Computed values

## AmMg3P3 (P63/mmc, no. 194)
r2SCAN results
bare intraband plasma frequency ħω_p: 1.72 eV
minimum Drude plasma frequency over polarization directions: 0.07 eV
lowest bulk plasmon energy: 15.20 eV
opaque-surface solar absorptance α_sol: 73 %
daylight transmission at 10 nm thickness: 70 %
hyperbolic window width: 0.12 eV